crystal, space group, case, method, remark, result
carborundum, "P6_3mc, hexagonal", "one B atom replacing one C atom at the (5,3)-type triple Shockley SF on (0001), 4H, Zhdanov sequence running toward the Si face, q = -1, with respect to the same defect at the bulk cubic site on the polar fault's low-energy side", r²SCAN (VASP), not checked against measurements; uncertain by about 0.01 eV from the potential step across the fault, "segregation energy in a cubic-stacked layer 0.9 Å from the fault centre towards the cation face 0.068 eV; site energy at 1.6 Å from the fault center toward the anion face (cubic stacking) 0.165 eV; E_site at d = 3.5 Å from the fault center (cation-face side, hexagonal layer) 0.139 eV; site energy at 4.1 Å from the fault center toward the anion face (cubic stacking) 0.228 eV; relative defect energy ΔE at a hexagonal (h) site 14.2 Å from the fault mid-plane towards the anion-polar face 0.328 eV"
germanium, "P6_3/mmc, hexagonal", "substitutional Ti on the Ge site at the I3 (T2) (0001) stacking fault, net charge 0, measured from its energy on the bulk site", PBEsol on rescaled r²SCAN geometries (VASP), not checked against measurements, relative energy of the site with local hexagonal stacking at a distance of 1.2 Å from the middle of the fault 0.097 eV; site energy at 2.1 Å from the fault center (cubic stacking) 0.144 eV; relative energy of the site with local hexagonal stacking at a distance of 5.3 Å from the middle of the fault 0.076 eV